Calculated properties

DFT-PBEsol run on LaSb2FeO6 (R3, rhombohedral), at 2.5 GPa finished: mean atomic volume = 13.8 Å^3/atom
DFT-PBEsol run on rhombohedral LaAlO3 (R-3c), +3% biaxial strain in the (11-20) plane, other dimensions held finished: calculated minimum direct energy gap = 3.658 eV [expt.: unstrained LaAlO3 (perovskite, R-3c): band gap = 5.6 eV]
DFT-PBE run on L12 LuAl3, +2% biaxial strain in the (001) plane, other dimensions held (remark: doubtful) finished: mean Fermi velocity ⟨vF⟩ = 6.589 10⁵ m/s
PBE+D3(BJ) run on TaHf2S4Se2 (P-3m1, trigonal) finished: mean atomic volume = 21.4 Å^3/atom
DFT-PBEsol run on LaLuO3 (P3m1) (remark: without LO-TO splitting) finished: highest phonon wavenumber at q = 0 (without LO–TO splitting) = 517 cm⁻¹
DFT-r2SCAN run on strontium aluminum hafnium oxide (SrAl2HfO6) (I-42m, tetragonal), on the lattice of BaAl2HfO6 finished: calculated minimum direct energy gap = 3.701 eV
PBE+rVV10L run on ReSbBr (P-6m2, hexagonal) finished: density of states within about 0.2 eV of the Fermi energy = 0.977 states/eV per atom, spin polarization near EF = 20.37 %, maximum atom-resolved spin moment = 1.024 Bohr magnetons
DFT-PBEsol run on barium strontium zirconium oxide (BaSrZr2O6) (P4/mmm, tetragonal), +1.5% biaxial strain in the (001) plane, other dimensions held finished: me* = 0.50 m₀